According to r2SCAN, a (11-20)-oriented KRhF₆ surface (R-3m, rhombohedral) (3.8 Å film) has a surface energy per unit area of 0.12 J m⁻².
According to vdW-DF2, a Ga_Co center (site 1 of 2) in Co₃Se₄O₁₀Cl₂ (C2/m, monoclinic) (1 in 6) has a largest single-site spin moment (m_max) of 2.488 μB.
At the r2SCAN level, a V_Cu (q = 0) center in Sc₃CuO (Cmcm, orthorhombic) (30-atom cell, from the pure elements) shows a formation enthalpy of 1.41 eV.
According to HISS, a (100)-oriented Mg₅HfAu₆ surface (C2/m, monoclinic) (7.0 Å film) has a density of states within about 0.2 eV of the Fermi energy of 0.351 states/eV per atom.